First-principles data

When a surface Si atom (bonded to H and 2 Si; level with the adsorbate-free surface's top heavy atom) beside intact adsorbed OH on Si(100)-(2×1), with one H on each dimer atom (coverage 0.85 per nm²) is calculated with r²SCAN on r²SCAN+rVV10 geometries (remark: a bond of the surface opens), the Bader charge on Si in the ground state is 0.56 e, the QTAIM charge of Si in the presence of the core hole, including the hole's charge is -0.53 e, the Si atomic spin moment (ground state) is 0.26 μ_B and the local spin moment of Si in the presence of the core hole is 0.16 μ_B. When the F_O–Y_Hf pair in ferroelectric orthorhombic HfO2 (charge -1, spin 1/2, on the O site with 3 Hf at a mean 2.10 Å, about C1 symmetry, nucleus: Hf with 7 O at 2.06 to 2.25 Å, 3.15 Å from the atom with the most spin) is calculated with r²SCAN on HSE06 geometries (remark: this charge is never the stable one; the electron may be partly the host's own), the ∫(ρ↑ − ρ↓) dV over the atom's Voronoi cell is 0.218 electrons. We ran PBEsol on the band of the O-H stretch of OH bonded to Si (one mode per cell) at the reacting site after the step In-O-H* + HfCl4 → In-O-HfCl3* + HCl (earlier: InMe3 binds at O-H and loses Me as CH4, then H2O replaces the grafted group's Me with OH, releasing CH4 (twice)) on SiO2(101) (α-cristobalite, 4.9 single silanols/nm²) (1.6 nm² cell) (remark: another conformer than in r2SCAN+rVV10; the product may have lower forms) and found that its avg. bond length (stretching bonds) is 0.974 Å.